First-principles data

* Mg2Pd3Zn4 in C2/m, (010) surface, 3.9 Å film: r2SCAN mean NN distance 2.569 Å, film thickness (nucleus to nucleus) 2.796 Å, smallest interatomic separation 2.548 Å
* LaVO4 in I41/a, (001) surface, 14.8 Å film: r2SCAN theoretical Eg (direct) 3.360 eV